Crystal & Space group & Case & Functional & Remark & Axial hyperfine parameter b of ⁹¹Zr (defined by A∥ = a + 2b) [MHz] \\
\hline
monoclinic ZrO$_2$ & P2$_1$/c, no. 14 & $\mathrm{Cl_{O}}$–$\mathrm{F_{i}}$ complex, charge -1, spin 1/2, on the O site with 3 Zr at a mean 2.09 Å, about C1 symmetry, nucleus: Zr with 6 O at 2.12 to 2.30 Å and 1 Cl at 2.48 Å, with the most spin & DD-PBE0 on HSE06 geometries & hardly checked against measurements for such a metal; the orbital term is left out, and may be large; the isotropic part lacks core polarization & 11.3 \\